Computed values

| crystal | symmetry | functional | result | measured |
|---|---|---|---|---|
| La2Te3 | I-42d | r²SCAN+rVV10 | E<sub>form</sub> -1.87 eV atom⁻¹ | La2Te3 (I-43d): formation enthalpy -187.5 kcal/mol (298 K) |
| AgSiP | R3m | DFT-r2SCAN | bulk modulus B<sub>0</sub> 74 GPa | - |